First-principles data

According to DFT (PBEsol), a Ga atom occupying a Ni lattice site (Ga_Ni) (site 2 of 3) in Ba6Ni5O15 (space group #155) (1 out of 5) has a net magnetic moment of the simulation cell (spin only) of 1 Bohr magnetons and a largest on-site spin moment of 0.287 Bohr magnetons. At the DFT-LDA level, a Pb atom occupying an In lattice site (Pb_In) (site 1 of 4) in Ga4In4Se7Te (space group #6) (1 out of 8) (remark: doubtful) shows a net magnetic moment of the simulation cell (spin only) of 0.174 Bohr magnetons and a largest on-site spin moment of 0.037 Bohr magnetons. At the DFT (PBEsol) level, a N atom occupying an O lattice site (N_O) (site 4 of 6) in CdO3Zn2 (space group #6) (x_N = 4.17%) shows a net magnetic moment of the simulation cell (spin only) of 1.038 Bohr magnetons and a largest on-site spin moment of 0.458 Bohr magnetons. According to DFT-LDA, the neutral H self-interstitial (H_i) in H6PtSr2 (space group #64) (36-site supercell) (remark: doubtful) has a net magnetic moment of the simulation cell (spin only) of 0.120 Bohr magnetons and a largest on-site spin moment of 0.028 Bohr magnetons. According to HSE06 hybrid DFT, a neutral missing Ti atom (v_Ti) (site 1 of 2) in CrN5Ti2Zr2 (space group #160) (40-site supercell) has a net magnetic moment of the simulation cell (spin only) of 10.7 Bohr magnetons and a largest on-site spin moment of 2.591 Bohr magnetons. At the TASK level, Ge substituting for N (site 2 of 2) in CaSiN2 (space group Pna21) (1 in 16) shows a net magnetic moment of the simulation cell (spin only) of 1 Bohr magnetons and a largest on-site spin moment of 0.358 Bohr magnetons. According to DFT (PBEsol), a neutral missing As atom (v_As) in Al3As4Ga (space group #121) (32-site supercell) (remark: doubtful) has a net magnetic moment of the simulation cell (spin only) of 0.371 Bohr magnetons and a largest on-site spin moment of 0.042 Bohr magnetons. According to TM, Rb substituting for Sr in SrHOI (space group C2/m) (1 in 8) (remark: doubtful) has a net magnetic moment of the simulation cell (spin only) of 0.331 Bohr magnetons and a largest on-site spin moment of 0.085 Bohr magnetons. According to r2SCAN meta-GGA, a Bi atom occupying a Te lattice site (Bi_Te) in AgLaSSrTe2 (space group #63) (1 out of 12) (remark: doubtful) has a net magnetic moment of the simulation cell (spin only) of 1 Bohr magnetons and a largest on-site spin moment of 0.267 Bohr magnetons. At the r2SCAN meta-GGA level, Pt substituting for Al in FeAl (space group Pm-3m) (1 in 16) (remark: doubtful) shows a net magnetic moment of the simulation cell (spin only) of 28.36 Bohr magnetons. According to r2SCAN meta-GGA, a neutral missing Mo atom (v_Mo) in CuMoO4 (space group #63) (36-site supercell) has a net magnetic moment of the simulation cell (spin only) of 10 Bohr magnetons and a largest on-site spin moment of 0.969 Bohr magnetons. At the vdW-DF level, a Ba atom occupying a K lattice site (Ba_K) in CuF6K2Ni (space group #139) (1 out of 6) shows a net magnetic moment of the simulation cell (spin only) of 4 Bohr magnetons and a largest on-site spin moment of 1.509 Bohr magnetons. According to r2SCAN+rVV10, a N atom occupying a S lattice site (N_S) in Ag2CaS4Sn (space group #121) (1 out of 16) has a net magnetic moment of the simulation cell (spin only) of 1 Bohr magnetons and a largest on-site spin moment of 0.477 Bohr magnetons. According to r2SCAN+rVV10, a Ti atom occupying a vanadium lattice site (Ti_V) (site 1 of 2) in CaO8V2Zr (space group #119) (1 out of 6) has a net magnetic moment of the simulation cell (spin only) of 1 Bohr magnetons and a largest on-site spin moment of 0.132 Bohr magnetons. According to TM, a neutral P vacancy in InGaAl2P4 (space group I-4) (32-atom cell) (remark: doubtful) has a net magnetic moment of the simulation cell (spin only) of 0.333 Bohr magnetons and a largest on-site spin moment of 0.055 Bohr magnetons. At the rVV10 level, the neutral Br self-interstitial (Br_i) in BrFeO (space group #13) (24-site supercell) (remark: doubtful: the cell, or its vacuum, may be too small for this result) shows a net magnetic moment of the simulation cell (spin only) of 0.025 Bohr magnetons. At the WC level, a Hf atom occupying a Zr lattice site (Hf_Zr) in AgF11FeZr2 (space group #12) (1 out of 4) shows a net magnetic moment of the simulation cell (spin only) of 8 Bohr magnetons and a largest on-site spin moment of 3.668 Bohr magnetons. According to r2SCAN+D3(BJ), a Si atom occupying a N lattice site (Si_N) (site 1 of 2) in orthorhombic GeN2Zn (1 out of 16) has a net magnetic moment of the simulation cell (spin only) of 1 Bohr magnetons and a largest on-site spin moment of 0.245 Bohr magnetons. At the PBEsol+D3(BJ) level, a neutral missing Cd atom (v_Cd) (site 1 of 2) in CdS (space group #186) (32-site supercell) (remark: doubtful: the moment doesn't fit the electron count, so bands are partly filled on this k-mesh) shows a net magnetic moment of the simulation cell (spin only) of 0.577 Bohr magnetons and a largest on-site spin moment of 0.105 Bohr magnetons. According to GAM, a neutral missing O atom (v_O) (site 1 of 3) in MnO6Sr2W (space group #14) (40-site supercell) (remark: not the ground state) has a net magnetic moment of the simulation cell (spin only) of 18 Bohr magnetons and a largest on-site spin moment of 4.456 Bohr magnetons. At the r2SCAN meta-GGA level, an O atom occupying a N lattice site (O_N) in r-BN (space group #160) (1 out of 32) (remark: doubtful: the moment doesn't fit the electron count, so bands are partly filled on this k-mesh) shows a net magnetic moment of the simulation cell (spin only) of 0.723 Bohr magnetons and a largest on-site spin moment of 0.022 Bohr magnetons. According to r2SCAN+rVV10, a neutral In-on-As antisite (In_As) (site 4 of 5) in As5In6Sb (space group #5) (36-site supercell) (remark: doubtful: the moment doesn't fit the electron count, so bands are partly filled on this k-mesh) has a net magnetic moment of the simulation cell (spin only) of 0.513 Bohr magnetons and a largest on-site spin moment of 0.077 Bohr magnetons. At the DFT (PBEsol) level, C substituting for O (3-fold site) in M-YTaO4 (space group C2/c) (3.12% C) shows a net magnetic moment of the simulation cell (spin only) of 2 Bohr magnetons and a largest on-site spin moment of 0.927 Bohr magnetons. At the r2SCAN meta-GGA level, the neutral Rb self-interstitial (Rb_i) in Cl6LiRb2Ti (space group #164) (30-site supercell) shows a net magnetic moment of the simulation cell (spin only) of 4 Bohr magnetons and a largest on-site spin moment of 1.108 Bohr magnetons. According to DFT (PBEsol), La substituting for U in UIr2 (space group Fd-3m) (1 in 8) (remark: doubtful) has a net magnetic moment of the simulation cell (spin only) of 8.143 Bohr magnetons. At the r2SCAN+D4 level, Cd substituting for In in delafossite AgInO2 (space group R-3m) (1 in 7) (remark: doubtful) shows a net magnetic moment of the simulation cell (spin only) of 1 Bohr magnetons. According to r2SCAN meta-GGA, the neutral As self-interstitial (As_i) in Al5As6In (space group #5) (48-site supercell) has a net magnetic moment of the simulation cell (spin only) of 1 Bohr magnetons and a largest on-site spin moment of 0.186 Bohr magnetons. At the DFT (PBEsol) level, a Br atom occupying an O lattice site (Br_O) (site 3 of 3) in MgO4Se (space group #62) (1 out of 32) shows a net magnetic moment of the simulation cell (spin only) of 1 Bohr magnetons and a largest on-site spin moment of 0.321 Bohr magnetons. At the DFT (PBEsol) level, a neutral missing O atom (v_O) (next to 1 Te) in Ba2CoLa2O12Te2 (space group #148) (38-site supercell) shows a net magnetic moment of the simulation cell (spin only) of 6 Bohr magnetons and a largest on-site spin moment of 2.469 Bohr magnetons. At the BEEF-vdW level, a Sn atom occupying a Sc lattice site (Sn_Sc) (site 1 of 2) in GaO3Sc (space group #146) (1 out of 8) shows a net magnetic moment of the simulation cell (spin only) of 0.999 Bohr magnetons and a largest on-site spin moment of 0.299 Bohr magnetons. At the r2SCAN+rVV10 level, Si substituting for P in NiPSe3 (space group C2/m) (1 in 6) (remark: not the ground state) shows a net magnetic moment of the simulation cell (spin only) of 11 Bohr magnetons and a largest on-site spin moment of 1.302 Bohr magnetons. According to r2SCAN meta-GGA, a neutral missing Hf atom (v_Hf) in Ba2HfTe4 (space group #11) (28-site supercell) has a net magnetic moment of the simulation cell (spin only) of 2 Bohr magnetons.